Simulation summary

## VRhIr$_2$Pt$_2$ (C2/m, No. 12), (001) slab
DFT (r2SCAN) results
remark: on (001), next to Pt
barrier to splitting gaseous H2O in r2SCAN: 0.83 eV
barrier to splitting adsorbed H2O in r2SCAN: 1.15 eV
transition-state energy for splitting H2O in r2SCAN: 0.83 eV
energy of H2O's fragments side by side in r2SCAN: 0.66 eV

## IrCu (Fd-3m), (111) surface
DFT (r2SCAN) results
remark: on the IrCu3 side of (111), O next to Ir, H to Cu and Ir
barrier to splitting gaseous H2O in r2SCAN: 0.21 eV
barrier to splitting adsorbed H2O in r2SCAN: 0.83 eV
transition-state energy for splitting H2O in r2SCAN: 0.21 eV

## LiPt4Cu7 (P2/m), (21-2) surface
DFT (r2SCAN) results
remark: on (21−2), O next to Cu and Li, H to Pt
barrier to splitting gaseous H2O in r2SCAN: 0.02 eV
barrier to splitting adsorbed H2O in r2SCAN: 0.66 eV
transition-state energy for splitting H2O in r2SCAN: 0.02 eV

## PbLaBi$_4$OSe$_8$ (Cm, No. 8), (001) slab
DFT (r2SCAN) results
remark: on the first side of (001), with the saddle 0.44 eV below the gas
barrier to splitting gaseous H2O in r2SCAN: 0.00 eV

## CaInTe$_2$ (P4/mmm, No. 123), (001) slab
DFT (r2SCAN) results
remark: on the CaTe side of (001), O next to Ca, H to Te
barrier to splitting gaseous H2O in r2SCAN: 0.90 eV
barrier to splitting adsorbed H2O in r2SCAN: 1.61 eV
transition-state energy for splitting H2O in r2SCAN: 0.9 eV
energy of H2O's fragments side by side in r2SCAN: 0.82 eV

## Zr3Pb2C2 (P-3m1), (0001) surface
DFT (r2SCAN) results
remark: on (0001), next to Pb
barrier to splitting gaseous H2O in r2SCAN: 1.44 eV
barrier to splitting adsorbed H2O in r2SCAN: 1.53 eV
transition-state energy for splitting H2O in r2SCAN: 1.44 eV
energy of H2O's fragments side by side in r2SCAN: 1.04 eV

## Ni5Pt3 (R-3m), (10-11) surface
DFT (r2SCAN) results
remark: on the Ni3Pt side of (10−11), O next to Ni, H to Pt
barrier to splitting gaseous H2O in r2SCAN: 0.24 eV
barrier to splitting adsorbed H2O in r2SCAN: 0.70 eV
transition-state energy for splitting H2O in r2SCAN: 0.24 eV

## Co$_3$NiIr$_2$ (Pm, No. 6), (010) slab
DFT (r2SCAN) results
remark: on the Co2Ir side of (010), O next to Co, H to Ir
barrier to splitting gaseous H2O in r2SCAN: 0.32 eV
barrier to splitting adsorbed H2O in r2SCAN: 0.79 eV
transition-state energy for splitting H2O in r2SCAN: 0.32 eV

## Ni$_{13}$Pt$_{11}$ (P$\bar{3}$m1, No. 164), (0001) slab
DFT (r2SCAN) results
remark: on the Ni3Pt side of (0001), with the saddle 0.21 eV below the gas
barrier to splitting gaseous H2O in r2SCAN: 0.00 eV

## Ti4MoCo3 (P4/mmm), (110) surface
DFT (r2SCAN) results
remark: on (110), with the saddle 0.57 eV below the gas
barrier to splitting gaseous H2O in r2SCAN: 0.00 eV

## ordered CoGe$_{0.5}$Si$_{1.5}$ (R$\bar{3}$m, No. 166), (0001) slab
DFT (r2SCAN) results
remark: on (0001), O next to Ge, H to Co
barrier to splitting gaseous H2O in r2SCAN: 0.80 eV
barrier to splitting adsorbed H2O in r2SCAN: 0.93 eV
transition-state energy for splitting H2O in r2SCAN: 0.8 eV
energy of H2O's fragments side by side in r2SCAN: 0.00 eV

## W$_3$ReGa (P4/nmm, No. 129), (001) slab
DFT (r2SCAN) results
remark: on (001), next to Ga
barrier to splitting gaseous H2O in r2SCAN: 0.09 eV
barrier to splitting adsorbed H2O in r2SCAN: 0.51 eV
transition-state energy for splitting H2O in r2SCAN: 0.09 eV
energy of H2O's fragments side by side in r2SCAN: -1.04 eV

## BaCa$_2$Ru$_2$O$_7$ (Cmc2$_1$, No. 36), (100) slab
DFT (r2SCAN) results
remark: on (100), with the saddle 1.06 eV below the gas
barrier to splitting gaseous H2O in r2SCAN: 0.00 eV

## ordered Hf$_{0.8}$Ti$_{0.2}$N (R$\bar{3}$m, No. 166), (10$\bar{1}$10) slab
DFT (r2SCAN) results
remark: on (1 0 −1 10), with the saddle 0.55 eV below the gas
barrier to splitting gaseous H2O in r2SCAN: 0.00 eV

## Nb2GaC MAX phase (P63/mmc), (10-10) surface
DFT (r2SCAN) results
remark: on (10−10), with the saddle 0.31 eV below the gas
barrier to splitting gaseous H2O in r2SCAN: 0.00 eV

## Nb2ReRuAu2 (Pmma), (100) surface
DFT (r2SCAN) results
remark: on (100), with the saddle 0.51 eV below the gas
barrier to splitting gaseous H2O in r2SCAN: 0.00 eV